r2SCAN-D4//PBE0-D3(BJ) run on gas-phase reaction SiH3Me → SiH2 + CH4 (remark: the same calculation in ωB97M-V missed its lab check) finished: activation enthalpy at 298 K (one step) = 282.8 kJ/mol
CCSD(T)//ωB97X-D3(BJ) run on protonolysis reaction RhCl(CO)2(g) + H2O2(g) → Rh(OOH)(CO)2(g) + HCl(g) (remark: the same calculation in ωB97M-V missed its lab check on activation energies; its basis overbinds saddles with such heavy atoms, so the barrier is probably too low) finished: activation enthalpy at 298 K (from separated reactants, singlet path) = 8.3 kJ/mol
PW6B95-D3(BJ)//ωB97X-D3(BJ) run on protonolysis reaction Ga(CH3)3(g) + HCl(g) → Ga(CH3)2Cl(g) + CH4(g) (remark: the same calculation in ωB97M-V missed its lab check on activation energies) finished: activation enthalpy at 298 K (from separated reactants, singlet path) = 13.7 kJ/mol
r2SCAN-D4//PBE0-D3(BJ) run on the gas-phase reaction Rh(allyl)(C2H4)2 + H2 → RhH(C2H4)2 + propene (remark: not checked against measurements; the saddle lies below the separated products; oxidative addition wasn't searched) finished: activation enthalpy at 298 K (one step, from separated reactants) = 36.2 kJ/mol
r2SCAN-D4//ωB97X-D3(BJ) run on the gas-phase reaction Si(CH3)3(N(CH3)2) + SiF(OSiH3)3 → SiF(CH3)3 + Si(OSiH3)3(N(CH3)2), second reactant: a molecular model of a fluoride; surface modeled: silica (remark: not checked against measurements) finished: activation enthalpy at 298 K (from separated reactants, singlet path) = 73.2 kJ/mol
ωB97M-V//PBE0-D3(BJ) run on the gas-phase reaction SiMe(NMe2)3 + H2O → Si(NMe2)3(OH) + CH4 (remark: not checked against measurements; the barrier from the reactants' complex may be much higher) finished: activation enthalpy at 298 K (one step, from separated reactants) = 195.1 kJ/mol, Gibbs energy of activation at 298 K and 1 bar (one step, from separated reactants) = 248 kJ/mol, Gibbs energy of activation at 500 K and 1 bar (one step, from separated reactants) = 283 kJ/mol, Gibbs energy of activation at 700 K and 1 bar (one step, from separated reactants) = 316 kJ/mol
CCSD(T)//PBE0-D3(BJ) run on gas-phase reaction CH2CHOH → CH2CO + H2 (remark: the same calculation in ωB97M-V missed its lab check on main-group barriers) finished: activation enthalpy at 298 K (one step) = 356.7 kJ/mol
CCSD(T)//PBE0-D3(BJ) run on gas-phase reaction InMe2(NiPr2) → InMe2(NHiPr) + propene (remark: not checked against measurements) finished: activation enthalpy at 298 K (one step) = 270.9 kJ/mol
PBE0-D3(BJ) run on gas-phase reaction Si(CH3)3(OC(CH3)(CHC(CH3)(O))) → Hacac + Si(CH2)(CH3)2, Hacac: acetylacetone (enol) (remark: the same calculation in ωB97M-V missed its lab check on main-group barriers) finished: activation enthalpy at 298 K (one step) = 289.5 kJ/mol, activation entropy at 298 K and 1 bar (one step) = 0 J/(mol K)
r2SCAN-D4//PBE0-D3(BJ) run on gas-phase reaction TaH5 + H2O → TaH4(OH) + H2 (remark: not checked against measurements; the reactants first form a complex; the barrier from the reactants' complex may be much higher) finished: activation enthalpy at 298 K (one step, from separated reactants) = -62.5 kJ/mol
ωB97M-V//ωB97X-D3(BJ) run on gas-phase silyl group transfer between Ti(CH3)Cl3 and Si2H6 producing Ti(SiH3)(CH3)Cl2 and SiH3Cl (remark: not checked against measurements) finished: activation enthalpy at 298 K (from separated reactants, singlet path) = 167.4 kJ/mol
r2SCAN+rVV10//ωB97M-V run on the gas-phase reaction Co(Me-amd)2 → CoH(Me-amd) + CH3NC(CH3)NCH2, Me-amd: N,N'-dimethylacetamidinate (remark: the same calculation in ωB97M-V missed its lab check on main-group barriers; the saddle lies below the separated products; a ground state's spin is unsure; a bond opens before this saddle, over an unknown barrier) finished: activation enthalpy at 298 K (one step) = 145.6 kJ/mol
optB88-vdW//PBE0-D3(BJ) run on gas-phase reaction Al(N(CH3)2)2Cp → AlH(N(CH3)2)Cp + CH3NCH2 (remark: the same calculation in ωB97M-V missed its lab check on main-group barriers) finished: activation enthalpy at 298 K (one step) = 144.3 kJ/mol
ωB97M-V run on gas-phase reaction Mo(O)HBr3 → MoOBr2 + HBr (remark: not checked against measurements; unsure, as CCSD(T) disagrees; the program warned about an electronic state; the products need a change of spin) finished: activation enthalpy at 298 K (one step) = 60.2 kJ/mol, Gibbs energy of activation at 298 K and 1 bar (one step) = 57 kJ/mol, Gibbs energy of activation at 500 K and 1 bar (one step) = 54 kJ/mol, Gibbs energy of activation at 700 K and 1 bar (one step) = 53 kJ/mol, activation entropy at 298 K and 1 bar (one step) = 12 J/(mol K)
PBE0-D3(BJ)//ωB97X-D3(BJ) run on gas-phase reaction Ta((CH3)3CN)(N(CH3)2)3 + H2O → Ta((CH3)3CNH)(N(CH3)2)3(OH) (remark: not checked against measurements) finished: activation enthalpy at 298 K (from separated reactants, singlet path) = 7.9 kJ/mol
CCSD(T)//PBE0-D3(BJ) run on gas-phase reaction HfBr4 + H2S → HfBr3(SH) + HBr (remark: not checked against measurements; the barrier from the reactants' complex may be much higher) finished: activation enthalpy at 298 K (one step, from separated reactants) = 72.4 kJ/mol